* CoTiNi2Ge4 in Pm, +1% biaxial strain in the (100) plane: r2SCAN density of states within about 0.2 eV of the Fermi level 0.465 states/eV per atom